Computed values

gaseous Zr(SiH3)(NMe2)3, name: tris(dimethylamido)(silyl)zirconium by ωB97M-V//ωB97X-D3(BJ) → contribution of zirconium 4d atomic orbitals to the molecular orbital holding the excess electron in the relaxed anion 84 %, contribution of hydrogen 1s atomic orbitals to the molecular orbital holding the excess electron in the relaxed anion 6 %, fraction of the relaxed anion's excess-electron orbital outside the occupied free-atom shells 5 %, RMS radius of the excess-electron orbital in the relaxed anion 1.8 Å